DFT results

At the r2SCAN meta-GGA level, Mo$_{3}$Al$_{2}$Si$_{4}$ in C2 shows a resistivity at 300 K of 55.8 μΩ cm. According to r2SCAN meta-GGA, ThBN in Cmcm has a calculated band gap of 0.00 eV. According to r2SCAN meta-GGA, Pt$_{2}$CuBe in P4/mmm has a volume of 12.4 Å³ per atom. At the HSE06 hybrid DFT level, Sc4InN3 in P63/mmc shows a calculated band gap of 0.00 eV. Experiment gives ZrO2 (fluorite, Fm-3m) a thermal conductivity of 2.1 W/(m K). According to Boltzmann equation in r²SCAN, ZrO2 in Pca21 has a share of the lattice thermal conductivity that is tunnelling between modes at 300 K by the Boltzmann equation in r2SCAN of 5.63 %, a ratio of the best direction's lattice thermal conductivity to the worst's at 300 K by the Boltzmann equation in r2SCAN of 1.25, a lattice thermal conductivity in its worst direction at 300 K by the Boltzmann equation in r2SCAN of 7.78 W/(m K), a mean width of the phonons, as a share of their frequency, at 300 K by the Boltzmann equation in r2SCAN of 1.87 % and a mean lattice thermal conductivity in r2SCAN at 300 K of 8.6 W/(m K). At the r²SCAN+U level, MgNiAs$_{2}$O$_{7}$ in P2$_{1}$/c shows a density of 4.32 g/cm³ and an energy above competing phases of 14 meV/atom. At the r²SCAN's bands fitted to HSE06's (with spin-orbit coupling) level, BaSnI$_{4}$ in P2/c shows a band gap of the bands used, in HSE06 with spin-orbit coupling of 3.01 eV. According to r²SCAN, at 300 K with vibrations, AgCu$_{2}$PSe$_{4}$ in I-42m has a volume at 300 K with vibrations by r2SCAN of 21.99 Å³ per atom. According to Boltzmann equation in PET-MAD, on a structure that the potential relaxed and DFT didn't, Cd$_{2}$Ge$_{2}$As$_{3}$P in C2 (temperature: 300) has a share of the lattice thermal conductivity that is tunnelling between modes at 300 K by the Boltzmann equation in a learned potential of 0.74 %, a share of the heat-carrying phonons' scattering that is by four-phonon collisions at 300 K by the Boltzmann equation in a learned potential of 10.7 %, a free path beyond which half of the heat is carried at 300 K by the Boltzmann equation in a learned potential of 195.6 nm, a lattice thermal conductivity along a at 300 K by the Boltzmann equation in a learned potential of 7.85 W/(m K), a lattice thermal conductivity along b at 300 K by the Boltzmann equation in a learned potential of 7.38 W/(m K) and a lattice thermal conductivity along c at 300 K by the Boltzmann equation in a learned potential of 7.80 W/(m K). At the r2SCAN meta-GGA level, the (111) surface of Fe5Co in P4/mmm shows a work function of 4.35 eV. According to r2SCAN meta-GGA, InGaTe in Imma has a shear modulus of 13 GPa and a Young's modulus of 34 GPa. At the PBEsol, with HSE06's band energies level, GaSiO$_{3}$ in P-31m shows an acoustic phonons' share of the electrons' resistance, to the nearest 5% of 5 %, a momentum relaxation time of electrons of 39 fs, an electron mobility from full matrix elements, along the best axis of 200 cm²/(V s), a size of the Seebeck coefficient with 10¹⁸ electrons per cm³, by that model of 320 μV/K, an electrons' density-of-states mass on HSE06's bands of 0.39 mₑ and an electron mobility in the basal plane, where the crystal is tetragonal, trigonal or hexagonal of 160 cm²/(V s). At the DD-r²SCANH with spin-orbit coupling level, Ga$_{4}$GeSb$_{2}$Se in I-4 shows a calculated band gap of 0.62 eV. According to HSE06 hybrid DFT, Cu$_{2}$BeSnTe$_{4}$ in I-42m has a calculated band gap of 0.30 eV. According to r²SCAN+rVV10 with independent particles and G0W0's gap, at 589 nm, MgZn$_{2}$S$_{3}$ in Cmc2$_{1}$ (gap: G0W0, wavelength: 589, thickness: 500) has a refractive index at 589 nm, if that lies below the direct gap of 2.18 and a birefringence at 589 nm, if that lies below the direct gap of 0.017. At the r2SCAN meta-GGA level, the (10-10) facet of CdZn$_{3}$O$_{4}$ in P3m1 shows a surface energy of 0.94 J/m².